DFT results

crystal & theory & remark & result \\
\hline
cubic CoSi(100) on top of cubic GeTe(100) & r2SCAN+rVV10 & - & shortest distance across 2.48 Å; interface dipole 0.25 eV \\
β-Al1.25In0.25Ga0.5O3/β-Al0.75Ga1.25O3 on β-Al0.75Ga1.25O3(010) & a dielectric-dependent hybrid with spin–orbit coupling & this method failed a lab check: barrier for holes & hole barrier from the first layer into the second -0.159 eV \\
W(110) in contact with ZnTiO$_{3}$(0001) & r2SCAN+rVV10 & - & spacing 2.00 Å \\
hexagonal InN(10$\bar{1}$0) with an anti-ThCr2Si2-type Gd$_{2}$BiO$_{2}$(101) overlayer & r2SCAN+rVV10 with HSE06 band edges & this method failed a lab check: a barrier's change between two metals on one substrate; 4f levels left out & electron barrier -0.68 eV; hole barrier 1.36 eV \\
perovskite Ti$_{3}$AlC(100) on top of hexagonal Si$_{3}$N$_{4}$(10$\bar{1}$0) & r2SCAN+rVV10 & this method failed a lab check: work of separation & work of separation 3.13 J/m² \\
crystalline Ta$_{3}$WN$_{4}$/Al$_{2}$O$_{3}$, with 4.5 O/nm² at the interface & r2SCAN with HSE06 band edges & a learned potential made the glass; doubtful & hole barrier 2.958 eV \\
1L-Cu$_{2}$WS$_{4}$/1L-HfSe$_{3}$ & HSE06 with r2SCAN's spin-orbit shift & - & calculated lower sheet's gap 1.053 eV; calculated upper sheet's gap 2.485 eV \\
Fm-3m ZrB12(111) on P63/mmc MoSe2(0001) & r2SCAN+rVV10 & this method failed a lab check: work of separation & work of separation 0.40 J/m² \\